Q: What does HSE06 on r2SCAN geometries give for an O atom (bonded to 2 Ga and 1 Zn; 2.67 Å from the defect) at an O vacancy holding one H (charge -1; as H on metal; the missing O was bonded to 1 Ga and 2 Zn; nearest metals Ga at 1.6 Å, Zn at 2.4 Å, Zn at 2.8 Å, Zn at 3.3 Å and Ga at 3.3 Å) in low-density a-InGaZnO4 (ρ = 5.53 g/cm³) (remark: such values missed their lab check; a learned potential made the glass; metals trap two of the electrons, and in HSE06 such forms are almost never as stable as charge +1)?
A: The ¹⁷O C_Q is 5.11 MHz.